r2SCAN+D3(BJ)+SOC predicts that Hf5ZrP2As2 in Amm2 (remark: doubtful: it includes the strain energy of another functional's geometry) has a mixing energy relative to Hf3PAs and Zr3PAs in the Cmcm structure of 7.675 meV atom⁻¹.